wurtzite-structure AlN containing 4.17 at.% calcium and 4.17 at.% germanium relative to total cations, stress-free, one quasi-random Al44Ca2Ge2N48 cell by DFT-LDA → longitudinal sound speed along c at open circuit 10.45 km/s